Computed values

We ran PBEsol on HSE06 geometries on a defect pair of a La dopant on a Hf site and an O-site vacancy in ordered Hf0.5Zr0.5O2 in Pc (polar orthorhombic phase, Hf and Zr in alternate (001) planes, charge 0, spin 1/2, on the O site with 2 Hf and 1 Zr at a mean 2.11 Å, about C1 symmetry, nucleus: Zr with 7 O at 2.04 to 2.27 Å, 3.53 Å from the atom with the most spin) (remark: the isotropic part is numerically unsure by about 3 MHz; the isotropic part lacks core polarization) and found that its isotropic ⁹¹Zr hyperfine coupling a is -15.8 MHz.
When an Au dopant on a Zr site in baddeleyite (ZrO2) (charge 0, spin 1/2, about C1 symmetry, nucleus: Zr with 7 O at 2.05 to 2.29 Å, 2.12 Å from the atom with the most spin) is calculated with r²SCAN on HSE06 geometries (remark: this charge is never the stable one; the isotropic part is numerically unsure by about 3 MHz; the isotropic part lacks core polarization; in a test radical the isotropic part was over 25% off the all-electron value), the isotropic ⁹¹Zr hyperfine coupling a is 11.2 MHz.